WTeO6 (P4/mmm), at 15 GPa by LDA -> volume 12.7 Å³/atom
Hf3 Se4 Te4 Zr1, free-standing 2D crystal, in-plane ε_xx = ε_yy = +3% by HSE06 (remark: doubtful) -> ionization potential 5.30 eV
2H-lead iodide, (0001) biaxial strain, ε = -2.25% by PBE+D3(BJ) -> static dielectric constant 15.2 [measured: unstrained PbI2 (P-3m1): static permittivity 20.8 (at 0.5-1 MHz)]
Ti4Nb2C3N3 (Pm) by r2SCAN -> density of states within about 0.4 eV of the Fermi level 0.316 states/eV per atom